Computed values

## non-crystalline InGaZnO4, In atom (with a share of the trapped electrons; neighbours O at 2.19 and 2.36 Å; nearest metal Zn at 3.13 Å; 3.46 Å from the defect) at interstitial H (charge -1; as a hydroxyl; nearest metals Zn at 2.4 Å, Ga at 2.7 Å, In at 2.8 Å, In at 2.9 Å and Zn at 3.3 Å)
LAK ΔSCF on r2SCAN geometries results
remark: not checked against measurements; a learned potential made the glass; metals trap two of the electrons, and in HSE06 such forms are almost never as stable as charge +1; includes a lasting rearrangement of the glass; without the cell's charged background, about 0.2 eV higher per unit of positive charge
In 3d core-level binding energy shift relative to the In average in the defect-free film: -0.23 eV